DFT results

## willemite-type Zn2GeO4, holes in the valence band
r²SCAN + SOC results
remark: The holes are so heavy that they may hop rather than move in bands, which the calculation assumes
highest power factor normalised by the relaxation time at 300 K: 13 ×10¹⁰ W/(m K² s)
highest power factor normalised by the relaxation time at 600 K: 15 ×10¹⁰ W/(m K² s)
highest power factor normalised by the relaxation time at 900 K: 14 ×10¹⁰ W/(m K² s)

## KGaAs2O7 (P-1, No. 2)
DFT (r2SCAN) results
remark: has imaginary modes; without LO-TO splitting
highest optical phonon frequency at Γ: 972 1/cm

## UFe3B2 (P6/mmm)
DFT (r2SCAN) results
frequency of the most intense Raman mode: 512 1/cm

## MgCoCr4O8 (F-43m, No. 216), evaluated at temperature T = 300 K
r²SCAN+U results
median mean free path (MFP) of heat-conducting phonons: 250 nm
median group speed of heat-conducting phonon modes: 4.1 km/s
median phonon scattering time for heat-carrying modes: 50 ps

## CsC4O3SF9 (P21, No. 4)
r²SCAN+rVV10 and r²SCAN results
longitudinal piezoelectric e constant maximised over direction: 0.02 C/m²
max. longitudinal piezo coefficient d: 1.7 pC/N
maximum shear piezoelectric charge constant: 3.4 pC/N
magnitude of the hydrostatic piezoelectric coefficient dh: 0.1 pC/N
highest longitudinal piezoelectric coefficient g: 62.2 mV m/N
maximum k_t²: 0.1 %

## Ca(OH)2 (P-3m1, No. 164), conduction electrons
HSE06 + SOC results
Seebeck coefficient S at T = 600 K and doping concentration 1e+18 cm⁻³: -492 μV/K
Seebeck coefficient S at T = 600 K and doping concentration 1e+19 cm⁻³: -297 μV/K
Seebeck coefficient S at T = 600 K and doping concentration 1e+20 cm⁻³: -123 μV/K

## SrZn(SeO4)2 (R-3)
DFT (r2SCAN) results
Sr-projected mean phonon frequency: 86 1/cm
Zn-projected mean phonon frequency: 163 1/cm
Se-projected mean phonon frequency: 338 1/cm
O-projected mean phonon frequency: 446 1/cm

## Mg3ZnO4 (Pmmm, No. 47), evaluated at temperature T = 300 K
DFT (r2SCAN) results
κL: 19 W/m-K
isotopically pure κph: 20 W/m-K
κ_lat (grain size 100 nm): 9.7 W/m-K
phonon thermal diffusivity Dph: 5.7 mm²/s
constant-volume heat capacity: 3.38 MJ/(m³ K)
anharmonic phonon linewidth as a percentage of phonon frequency (weighted by heat capacity): 1.5

## AgGa(SeO4)2 (C2/m), holes
HSE06 + SOC results
remark: The holes are so heavy that they may hop rather than move in bands, which the calculation assumes
Seebeck coefficient S at T = 600 K and doping concentration 1e+18 cm⁻³: 800 μV/K
Seebeck coefficient S at T = 600 K and doping concentration 1e+19 cm⁻³: 601 μV/K
Seebeck coefficient S at T = 600 K and doping concentration 1e+20 cm⁻³: 402 μV/K
Seebeck coefficient S at T = 600 K and doping concentration 1e+21 cm⁻³: 201 μV/K

## Ba3SnS4 (Pmm2, No. 25)
r²SCAN+rVV10 and r²SCAN results
remark: signs depend on the cell's orientation
piezoelectric stress coefficient e15: 0.21 C/m²
piezoelectric stress coefficient e24: -1.61 C/m²
piezoelectric stress coefficient e31: 0.08 C/m²
piezoelectric stress coefficient e32: -1.03 C/m²
piezoelectric stress coefficient e33: -0.04 C/m²

## Sr2GaTaO6 (C2/m, No. 12)
DFT (r2SCAN) results
remark: without LO-TO splitting
highest optical phonon frequency at Γ: 854 1/cm

## La3Si2O7Cl3 (P21, No. 4)
DFT (r2SCAN) results
refractive index for polarisation parallel to the b-axis: 1.881
refractive index with the optical electric field at polar angle 10° from the z-axis and azimuthal angle 180° from the x-axis: 1.894
refractive index with the optical electric field at polar angle 80° from the z-axis and azimuthal angle 0° from the x-axis: 1.912

## Ba2WS5 (I4mm, No. 107), holes in the valence band
r²SCAN + SOC results
remark: The undoped crystal's own electrons and holes change the coefficient by 10 μV/K or more up to 10¹⁸ per cm³ at 600 K and up to 10¹⁹ at 900 K, and the second set's often at heavier doping and lower temperature too. Those values hang on the gap, and on giving electrons and holes the same relaxation time. r2SCAN usually makes a gap too narrow. HSE06 gives these bands a gap of 1.20 eV
Seebeck coefficient S at T = 300 K and doping concentration 1e+18 cm⁻³: 492 μV/K
Seebeck coefficient S at T = 300 K and doping concentration 1e+19 cm⁻³: 297 μV/K
Seebeck coefficient S at T = 300 K and doping concentration 1e+20 cm⁻³: 128 μV/K
Seebeck coefficient S at T = 300 K and doping concentration 1e+21 cm⁻³: 48 μV/K

## Ga7S10 (R32, No. 155), conduction electrons
HSE06 + SOC results
Seebeck coefficient S at T = 900 K and doping concentration 1e+18 cm⁻³: -707 μV/K
Seebeck coefficient S at T = 900 K and doping concentration 1e+19 cm⁻³: -509 μV/K
Seebeck coefficient S at T = 900 K and doping concentration 1e+20 cm⁻³: -311 μV/K
Seebeck coefficient S at T = 900 K and doping concentration 1e+21 cm⁻³: -120 μV/K

## Zn3V2O8 (Cmce)
DFT (r2SCAN) results
Zn-projected mean phonon frequency: 167 1/cm
V-projected mean phonon frequency: 411 1/cm
O-projected mean phonon frequency: 437 1/cm

## Rb2Sn2O3 (R-3m)
DFT (r2SCAN) results
mean LO phonon frequency ωLO: 39 meV

## CdZn3Se4 (P-4m2, No. 115), conduction electrons
HSE06 + SOC results
Seebeck coefficient S at T = 600 K and doping concentration 1e+18 cm⁻³: -326 μV/K
Seebeck coefficient S at T = 600 K and doping concentration 1e+19 cm⁻³: -148 μV/K
Seebeck coefficient S at T = 600 K and doping concentration 1e+20 cm⁻³: -44 μV/K

## LaSnSbO6 (P312, No. 149)
DFT (r2SCAN) results
remark: signs depend on the cell's orientation
piezoelectric charge coefficient d14: 0.1 pC/N
piezoelectric charge coefficient d22: 0.9 pC/N

## BiSiSe3 (R-3), electrons
r²SCAN + SOC results
remark: The undoped crystal's own electrons and holes change the coefficient by 10 μV/K or more up to 10¹⁸ per cm³ at 600 K and up to 10¹⁹ at 900 K, and the second set's often at heavier doping and lower temperature too. Those values hang on the gap, and on giving electrons and holes the same relaxation time. r2SCAN usually makes a gap too narrow. HSE06 gives these bands a gap of 0.72 eV
Seebeck coefficient S at T = 600 K and doping concentration 1e+18 cm⁻³: -430 μV/K
Seebeck coefficient S at T = 600 K and doping concentration 1e+19 cm⁻³: -254 μV/K
Seebeck coefficient S at T = 600 K and doping concentration 1e+20 cm⁻³: -124 μV/K
Seebeck coefficient S at T = 600 K and doping concentration 1e+21 cm⁻³: -73 μV/K

## MnTi(SO4)3 (R3c, No. 161)
r²SCAN+U results
frequency of the highest phonon mode: 1331 1/cm
average phonon frequency: 509 1/cm
Debye temperature from the mean phonon frequency: 976 K
largest phonon band gap: 240 1/cm
ZPE: 94.6 meV atom⁻¹
heat capacity per unit mass at constant volume and 298 K: 0.694 J/g·K

## CaMg2WN4 (Pmn21, No. 31), holes in the valence band
r²SCAN + SOC results
Seebeck coefficient S at T = 300 K and doping concentration 1e+18 cm⁻³: 749 μV/K
Seebeck coefficient S at T = 300 K and doping concentration 1e+19 cm⁻³: 552 μV/K
Seebeck coefficient S at T = 300 K and doping concentration 1e+20 cm⁻³: 358 μV/K
Seebeck coefficient S at T = 300 K and doping concentration 1e+21 cm⁻³: 186 μV/K

## BiCu2InSe4 (I-42m, No. 121)
r²SCAN+rVV10 results
vibrational contribution to the free energy at 50 K: 21 meV atom⁻¹
vibrational contribution to the free energy at 100 K: 13 meV atom⁻¹
vibrational contribution to the free energy at 200 K: -16 meV atom⁻¹
vibrational contribution to the free energy at 298 K: -56 meV atom⁻¹
vibrational contribution to the free energy at 600 K: -224 meV atom⁻¹
vibrational contribution to the free energy at 1000 K: -506 meV atom⁻¹

## AgB4O6F (C2, No. 5), conduction electrons
r²SCAN + SOC results
Seebeck coefficient S at T = 900 K and doping concentration 1e+18 cm⁻³: -590 μV/K
Seebeck coefficient S at T = 900 K and doping concentration 1e+19 cm⁻³: -392 μV/K
Seebeck coefficient S at T = 900 K and doping concentration 1e+20 cm⁻³: -203 μV/K
Seebeck coefficient S at T = 900 K and doping concentration 1e+21 cm⁻³: -59 μV/K

## Y4GeTe4 (C2/m), at 300 K
r²SCAN+rVV10 results
phonon frequency below which 50% of the heat is carried for a grain size of 100 nm: 57 1/cm
phonon frequency below which 90% of the heat is carried for a grain size of 100 nm: 130 1/cm